First-principles data

* AuPd2V in P4/mmm: SevenNet-l3i5 (machine-learned potential) (remark: without LO-TO splitting) highest Γ-point phonon frequency 260 cm^-1
* Cl2CuK in I-42d, +1.5% biaxial strain in the (001) plane, other dimensions held: CHGNet 0.3.0 (machine-learned potential) strain energy 2.172 meV/atom, avg. in-plane stress (+ = tension) 0.847 GPa